First-principles data

transition-state theory on rev-vdW-DF2//r²SCAN+rVV10 predicts that the reaction O-H* + MoF6 → O-MoF5* + HF (with that O pulled off the surface) on HfO2(-111) (monoclinic, hydroxylated, terminal OH 2.3/nm², bridging OH 2.3/nm²) (supercell area 1.31 nm², p_gas = 10 Pa) (remark: this method missed its lab check on sticking probabilities; a lower path may exist; includes a rearrangement of the surface; the adsorbed and transition states count from slightly different forms of the surface; the adsorbed molecule has a nearly broken bond; with estimated vibrations) has a k_B T² d ln k/dT for the reaction from the adsorbed state at 250 °C of 0.56 eV and a log10 k_fwd (k_fwd in s⁻¹, adsorbed reactant) at 250 °C of 7.8.
transition-state theory on optB88-vdW//r²SCAN+rVV10 predicts that the reaction C2H3O2* + H2O → AcOH + OH* at a full inhibitor layer of acetic acid (bound by AcOH + OH* → C2H3O2* + H2O; 3.8 per nm²) on Ru(0001) surface covered by disordered RuO2 with 3.8 OH/nm² (Ru native-oxide model) (supercell area 1.57 nm², p_gas = 10 Pa) (remark: r2SCAN+rVV10 missed its lab check on layers' densities and losses; its electronic state is in doubt; one patch of a glass that a learned potential made; other bonds change too; with estimated vibrations) has a k_B T² d ln k/dT for the reaction from the adsorbed state at 250 °C of 1.47 eV, a log10 k_fwd (k_fwd in s⁻¹, adsorbed reactant) at 250 °C of 1.9 and a log10 of the reactive sticking coefficient at 250 °C of -8.3.
transition-state theory on rev-vdW-DF2//r²SCAN+rVV10 gives the reaction Hf(NMe2)4 → C8H23HfN4* + H* (by C-H scission; Hf(NMe2)4 = tetrakis(dimethylamido)hafnium) at a full inhibitor layer of phenol (bound by phenol → C6H5O* + ½ H2; 2.7 per nm²) on clean W(110) (supercell area 1.48 nm², p_gas = 10 Pa) (remark: not checked against measurements; with estimated vibrations) a k_B T² d ln k/dT for the reaction from the adsorbed state at 250 °C of 0.68 eV, a log10 k_fwd (k_fwd in s⁻¹, adsorbed reactant) at 250 °C of 2.0 and a log10 of the reactive sticking coefficient at 250 °C of -10.0.
transition-state theory on optB88-vdW//r²SCAN+rVV10 predicts that the reaction Ru(tmm)(CO)3 → C7H5O3Ru* + H* (by C-H scission; Ru(tmm)(CO)3 = tricarbonyl(trimethylenemethane)ruthenium) at a full inhibitor layer of butylphosphonic acid (bound by BuPO3H2 → PC4H10O3* + ½ H2; 4.8 per nm²), less one molecule per cell, on clean Pt(111) (supercell area 1.67 nm², p_gas = 10 Pa) (remark: not checked against measurements; an unconfirmed saddle; the reference layer relaxed to a lower form; with estimated vibrations) has a k_B T² d ln k/dT for the reaction from the adsorbed state at 250 °C of 1.91 eV, a log10 k_fwd (k_fwd in s⁻¹, adsorbed reactant) at 250 °C of -6.6, a lg(k_rev/s⁻¹), T = 250 °C of -5.6 and a log10 of the reactive sticking coefficient at 250 °C of -16.6.
transition-state theory on rev-vdW-DF2//r²SCAN+rVV10 predicts that the reaction [C4H9S]* + AlCl3 → Cl* + [C4H9S]AlCl2 at a full inhibitor layer of butanethiol (bound by BuSH → C4H9S* + ½ H2; 5.9 per nm²) on clean Mo(110) (supercell area 1.54 nm², p_gas = 10 Pa) (remark: not checked against measurements; from a constrained structure, not a true saddle; the products lie above the transition state; the top may be a constrained point on the way into the layer; with estimated vibrations) has a k_B T² d ln k/dT for the reaction from the adsorbed state at 250 °C of 2.35 eV, a log10 k_fwd (k_fwd in s⁻¹, adsorbed reactant) at 250 °C of -10.0 and a log10 of the reactive sticking coefficient at 250 °C of -23.1.
transition-state theory on r²SCAN+rVV10 gives the reaction [CH2O3S]H* + RuO4 → [CH2O3S]ORuO2(OH)* at a full inhibitor layer of methanesulfonic acid (bound by MeSO3H → CH3SO3* + ½ H2; 5.6 per nm²) on bare TiN(100) (1.78 nm² cell, gas at 10 Pa) (remark: not checked against measurements; an unconfirmed saddle; its electronic state is in doubt; the adsorbed precursor is ionized, so this holds only at about one per cell; with estimated vibrations) a k_B T² d ln k/dT for the reaction from the adsorbed state at 250 °C of 1.60 eV, a log10(A / s⁻¹) for the reaction from the adsorbed state at 250 °C of 10.8 and a log10 k_fwd (k_fwd in s⁻¹, adsorbed reactant) at 250 °C of -4.6.
transition-state theory on r²SCAN+rVV10 predicts that the reaction [C3H7O]* + HfCp(NMe2)3 → NMe2* + [C3H7O]Hf(C5H5)(NMe2)2 (HfCp(NMe2)3 = (cyclopentadienyl)tris(dimethylamido)hafnium) at a full inhibitor layer of isopropanol (bound by iPrOH → C3H7O* + ½ H2; 3.4 per nm²), less one molecule per cell, on clean Cu(111) (supercell area 1.48 nm², p_gas = 10 Pa) (remark: not checked against measurements; a lower path may exist; with estimated vibrations) has a k_B T² d ln k/dT for the reaction from the adsorbed state at 250 °C of 1.59 eV, a log10(A / s⁻¹) for the reaction from the adsorbed state at 250 °C of 9.8, a log10 k_fwd (k_fwd in s⁻¹, adsorbed reactant) at 250 °C of -5.6, a lg(k_rev/s⁻¹), T = 250 °C of -0.6 and a log10 of the reactive sticking coefficient at 250 °C of -15.1.
transition-state theory on HSE06-D3(BJ)//r²SCAN+rVV10 predicts that the reaction Ru(tmm)(CO)3 → Ru(tmm)(CO)2* + CO (Ru(tmm)(CO)3 = tricarbonyl(trimethylenemethane)ruthenium) at a full inhibitor layer of pinacolborane (bound by HBpin + H* → BC6H12O2* + H2; 1.7 per nm²), less one molecule per cell, on amorphous Si3N4 surface with 4.3 NH2 nm⁻² and 4.3 NH nm⁻² (supercell area 1.16 nm², p_gas = 10 Pa) (remark: not checked against measurements; an unconfirmed saddle; its edge-sharing tetrahedra may be unusually reactive; one patch of a glass that a learned potential made; the slab has a lower form; with estimated vibrations) has a k_B T² d ln k/dT for the reaction from the adsorbed state at 250 °C of 1.76 eV, a log10 k_fwd (k_fwd in s⁻¹, adsorbed reactant) at 250 °C of -3.4, a lg(k_rev/s⁻¹), T = 250 °C of 2.6 and a log10 of the reactive sticking coefficient at 250 °C of -13.5.
transition-state theory on HSE06-D3(BJ)//r²SCAN+rVV10 gives the reaction O-H* + Si(NCO)4 → O-Si(NCO)3* + HNCO on methylated amorphous SiO2 (a model of SiOCH), with 2.8 Si-CH3 and 1.4 OH per nm² (1.45 nm² cell, gas at 10 Pa) (remark: r2SCAN+rVV10 missed its lab check on sticking probabilities; one patch of a glass that a learned potential made; the slab may have a lower form) a k_B T² d ln k/dT for the reaction from the adsorbed state at 250 °C of 1.32 eV, a log10 k_fwd (k_fwd in s⁻¹, adsorbed reactant) at 250 °C of 0.1, a lg(k_rev/s⁻¹), T = 250 °C of -4.6 and a log10 of the reactive sticking coefficient at 250 °C of -11.3.
transition-state theory on ωB97M-V//r²SCAN+rVV10 predicts that the reaction O-H* + RuCp2 → O-Ru(C5H5)* + CpH (RuCp2 = bis(cyclopentadienyl)ruthenium) on amorphous Si2N2O substrate exposing 1.7 NH2, 3.4 OH and 3.4 NH sites per square nanometer (supercell area 1.18 nm², p_gas = 10 Pa) (remark: r2SCAN+rVV10 missed its lab check on sticking probabilities; its edge-sharing tetrahedra may be unusually reactive; one patch of a glass that a learned potential made; the slab has a lower form) has a k_B T² d ln k/dT for the reaction from the adsorbed state at 250 °C of 2.57 eV, a log10 k_fwd (k_fwd in s⁻¹, adsorbed reactant) at 250 °C of -12.3, a lg(k_rev/s⁻¹), T = 250 °C of 5.3 and a log10(r_fwd / s⁻¹) per site at 250 °C, reverse reaction neglected of -17.5.
transition-state theory on optB88-vdW//r²SCAN+rVV10 predicts that the reaction Ru(C6H6)(chd·H)* + H2 → Ru(chd·H)(H2)* + C6H6 (with the co-reactant's H-H bond parted) on Si(100)-(2×1), with one H on each dimer atom, carrying the product of Si-H* + Ru(C6H6)(chd) → Si-Ru(C6H6)(chd·H)* (supercell area 1.18 nm², p_gas = 10 Pa) (remark: not checked against measurements; a higher saddle may lie on the way; a lower path may exist; with estimated vibrations) has a k_B T² d ln k/dT for the reaction from the adsorbed state at 250 °C of 0.88 eV, a log10 k_fwd (k_fwd in s⁻¹, adsorbed reactant) at 250 °C of 2.9 and a log10 of the reactive sticking coefficient at 250 °C of -9.3.
transition-state theory on HSE06-D3(BJ)//r²SCAN+rVV10 predicts that the reaction O-H* + MoCl5 → O-MoCl4* + HCl at a full inhibitor layer of ethanol (bound by EtOH + OH* → C2H5O* + H2O; 4.5 per nm²), less one molecule per cell, on hydroxylated monoclinic ZrO2(-111) facet bearing 4.5 bridging OH groups per square nanometer (supercell area 1.33 nm², p_gas = 10 Pa) (remark: not checked against measurements; with estimated vibrations) has a k_B T² d ln k/dT for the reaction from the adsorbed state at 400 °C of 0.10 eV, a log10 k_fwd (k_fwd in s⁻¹, adsorbed reactant) at 400 °C of 12.8, a lg(k_rev/s⁻¹), T = 400 °C of 6.9 and a log10 of the reactive sticking coefficient at 400 °C of 0.0.
transition-state theory on r²SCAN+rVV10 predicts that the reaction imidazole → C3H3N2* + H* (by C-H scission) on clean Ru(0001) (supercell area 1.01 nm², p_gas = 10 Pa) (remark: this method missed its lab check on sticking probabilities; a lower path may exist) has a k_B T² d ln k/dT for the reaction from the adsorbed state at 250 °C of 0.35 eV, a log10(A / s⁻¹) for the reaction from the adsorbed state at 250 °C of 13.9, a log10 k_fwd (k_fwd in s⁻¹, adsorbed reactant) at 250 °C of 10.6, a lg(k_rev/s⁻¹), T = 250 °C of 5.9 and a log10 of the reactive sticking coefficient at 250 °C of 0.0.
transition-state theory on rev-vdW-DF2//r²SCAN+rVV10 gives the reaction Co(CO)2(C5H4)* + H2 → Co(CO)(C5H4)(H2)* + CO (with the co-reactant's H-H bond parted) on Cu2O(100) with 5.6 bridging OH per nm² (a model of copper's native oxide), carrying the product of CoCp(CO)2 → C7H4CoO2* + H* (by C-H scission) (supercell area 1.43 nm², p_gas = 10 Pa) (remark: not checked against measurements; a higher saddle may lie on the way; a spin crossing wasn't calculated; an approximate top, which may be no true saddle; its electronic state is in doubt; the precursor's own reaction is doubtful; with estimated vibrations) a k_B T² d ln k/dT for the reaction from the adsorbed state at 250 °C of 2.19 eV, a log10 k_fwd (k_fwd in s⁻¹, adsorbed reactant) at 250 °C of -9.0, a lg(k_rev/s⁻¹), T = 250 °C of 0.0 and a log10 of the reactive sticking coefficient at 250 °C of -22.2.
transition-state theory on r²SCAN+rVV10 gives the reaction O-H* + SiMe2(NMe2)2 → O-SiMe2(NMe2)* + HNMe2 (SiMe2(NMe2)2 = bis(dimethylamino)dimethylsilane) on model of the native oxide film on cobalt, wurtzite CoO(0001) with bridging OH at a surface density of 5.7 nm⁻² (supercell area 1.40 nm², p_gas = 10 Pa) (remark: this method missed its lab check on sticking probabilities; a lower path may exist; includes a rearrangement of the surface; with estimated vibrations) a k_B T² d ln k/dT for the reaction from the adsorbed state at 250 °C of 1.14 eV, a log10(A / s⁻¹) for the reaction from the adsorbed state at 250 °C of 14.9 and a log10 k_fwd (k_fwd in s⁻¹, adsorbed reactant) at 250 °C of 3.9.
transition-state theory on optB88-vdW//r²SCAN+rVV10 predicts that the reaction Ru(tmm)(CO)3 → Ru(tmm)(CO)2* + CO (Ru(tmm)(CO)3 = tricarbonyl(trimethylenemethane)ruthenium) on bare noncrystalline Al2O3 (supercell area 1.11 nm², p_gas = 10 Pa) (remark: r2SCAN+rVV10 missed its lab check on sticking probabilities; one patch of a glass that a learned potential made; the adsorbed molecule has a nearly broken bond) has a k_B T² d ln k/dT for the reaction from the adsorbed state at 250 °C of 1.29 eV and a log10 k_fwd (k_fwd in s⁻¹, adsorbed reactant) at 250 °C of 2.3.